formula & symmetry & case & measured & method & remark & result \\
\hline
zinc-blende InP & F-43m & (110) surface, 4.2 Å film & surface energy 0.86 J/m² (single crystal, (110) face, indentation bend fracture) & MACE-MPA-0 (machine-learned potential) & - & surface energy 0.5 J/m² \\
ZrPtSi & Pnma, #62 & neutral Si vacancy (V$_{Si}$), 24 atoms per supercell, pure elements as reference & - & PET-OMAD-S+D3(BJ) (machine-learned potential) & - & formation energy 3.3 eV \\
MgZn$_4$CdO$_6$ & Cm, #8 & - & - & GGA-PBEsol & - & hole mass (harmonic mean over directions) 0.484 m_e; energy of mixing from MgZn5O6 and MgCd5O6 in the P31m structure 5.483 meV/atom \\
Pb$_2$Sn$_4$Se$_3$Te$_3$ & P2/m, #10 & - & - & SevenNet-0 (machine-learned potential) & - & lowest optical phonon at the zone centre (negative if imaginary) -37.71 cm⁻¹ \\
BaAgAs & P63/mmc & neutral As vacancy, 24-atom cell, from the pure elements & - & r²SCAN & - & formation energy 3.5 eV \\
NiZnInBi & P3m1, #156 & (11$\bar{2}$0) surface plane, film thickness 4.3 Å & - & MACE-MPA-0 (machine-learned potential) & - & surface energy 0.6 J/m² \\
MoCo & - & (101) film, ~8 Å thick ({111} of the parent cubic lattice), outermost Co replaced by Rh & - & GGA-PBEsol & - & density of states within about 0.2 eV of the Fermi level 1.095 states/eV per atom \\
MgO & Fm$\bar{3}$m, #225 & (001) surface plane, film thickness 4.2 Å & bulk MgO (rocksalt, Fm-3m): band gap 7.5 eV (direct) & HSEsol & - & computed smallest direct gap 4.724 eV \\
MgHgS2 & P-4m2 & - & - & GGA-PBEsol & doubtful & mean electronic relative permittivity 6.441; long-wavelength refractive index (mean over directions) 2.538 \\
ScInGaAlN$_4$ & Pm, #6 & - & - & GGA-PBE & - & highest zone-centre vibration of the computed cell 666.3 cm⁻¹; energy of mixing from In2GaAlN4 and Sc2GaAlN4 in the Pm structure 5.192 meV/atom \\
TiPdSi$_2$ & Pmc2$_1$, #26 & - & - & GGA-PBEsol & - & formation energy -0.6 eV per atom \\
Cs$_2$Ag$_4$Cl$_4$IBr & Pm, #6 & - & - & GGA-PBE & doubtful: it includes the strain energy of another functional's geometry & energy of mixing from CsAg2Cl2I and CsAg2Cl2Br in the P21/m structure 1.015 meV/atom \\
Co$_3$Ag & Pm$\bar{3}$m, #221 & - & - & RPBE & - & magnetic moment 1.3 μB per atom \\
Ga2Al3As3Sb2 & P1 & neutral Al-on-Sb antisite (next to 3 Al and 1 Ga), 30-atom cell & - & GGA-PBE & - & computed gap between filled and empty levels 0.000 eV \\
HfZr$_2$TiO$_8$ & Pm, #6 & neutral O vacancy (V$_{O}$) (site 6 of 8), 24-atom supercell & - & GGA-PBEsol & - & computed widest gap near the Fermi level 2.483 eV; computed gap between filled and empty levels 0.585 eV \\
KNa$_2$AsO$_4$ & I$\bar{4}$2m, #121 & (100) surface plane, film thickness 8.6 Å & - & r2SCAN+D3(BJ)-ATM & - & electron affinity 2.7 eV \\
ilmenite CdSnO$_3$ & R$\bar{3}$, #148 & (11$\bar{2}$0) surface plane, film thickness 5.5 Å & - & GGA-PBEsol & - & mean distance to the nearest neighbour 2.050 Å; distance between the film's outermost nuclei 4.593 Å; shortest distance between two atoms 1.992 Å \\
orthorhombic AgF$_2$ & - & sheet, 2L & - & PBE+D3(BJ) & - & cleavage energy 0.5 J/m² \\
TiRuO$_4$ & Cmmm, #65 & (010) surface plane, film thickness 13.3 Å & - & GGA-PBE & - & magnetic moment 0.2 μB per atom \\
GaAlS$_3$ & Cm, #8 & - & - & r²SCAN & doubtful: it includes the strain energy of another functional's geometry & formation energy -1.0 eV per atom \\
La$_2$ScInO$_6$ & P2$_1$/c, #14 & - & - & r2SCAN+rVV10 & doubtful: it includes the strain energy of another functional's geometry & formation energy -3.4 eV per atom \\
Co2NiSi6 & I4/mmm & (100) surface, 3.8 Å film & - & r2SCAN+rVV10 & doubtful & density of states within about 0.2 eV of the Fermi level 0.478 states/eV per atom \\
Ca$_3$AsPO$_8$ & R3m, #160 & - & - & PBE+D3(BJ) & doubtful: the cell and its end members may not have kept one structure & energy of mixing from Ca3P2O8 and Ca3As2O8 in the R-3m structure 11.63 meV/atom \\
LiAlO2 & P41212 & (001) surface, 4.7 Å film & - & HSE06@PBE & - & computed band gap 5.1 eV \\